Calculated properties

Crystal & Symmetry & System & Theory & Electron mobility calculated with full electron–phonon matrix elements [cm²/Vs] \\
\hline
Be$_{3}$N$_{2}$ (beryllium nitride) & P6$_{3}$/mmc, #194 & carriers: electrons & full matrix elements in PBEsol, on HSE06's bands & 400 \\